* Ca2GeN2 (P42/mbc): DFT (r2SCAN) shear modulus 60 GPa, Young's modulus 146 GPa
* CsAsF₆ (R3̄): r2SCAN+rVV10 shear modulus 7 GPa, Young's modulus 19 GPa
* Ir₂SrGe₂ (I4/mmm): DFT (r2SCAN) shear modulus 73 GPa, Young's modulus 177 GPa
* CrB-type YbSi (Cmcm): DFT (r2SCAN) shear modulus 51 GPa, Young's modulus 122 GPa
* AlZn₃Rh₄ (P4/mmm): DFT (r2SCAN) shear modulus 96 GPa, Young's modulus 248 GPa
* AlCoLi₂O₄ (C2/m): r2SCAN+rVV10 shear modulus 113 GPa, Young's modulus 275 GPa
* Cu16Mg7PdGe8Te32 (I-42m): r2SCAN+rVV10 shear modulus 19 GPa, Young's modulus 50 GPa
* ZnNi₁₂Cr₃ (P4/mmm): DFT (PBEsol) shear modulus 109 GPa, Young's modulus 280 GPa
* AgTlTe (I4/m): r2SCAN+rVV10 shear modulus 10 GPa, Young's modulus 28 GPa
* HfZn15Sn16Sb16P16 (P1): r2SCAN+rVV10 shear modulus 31 GPa, Young's modulus 79 GPa
* MgV4O10 (P-1): r2SCAN+U shear modulus 47 GPa, Young's modulus 122 GPa
* Ni₅ThSi₃ (Cmcm): DFT (r2SCAN) shear modulus 64 GPa, Young's modulus 171 GPa